Task: estimate the r²SCAN result for rhombohedral ordered Ga0.5Al0.5N (R3m) (-0.5% axial strain in the [11-20] direction).
Answer: volume per atom 10.9 Å^3/atom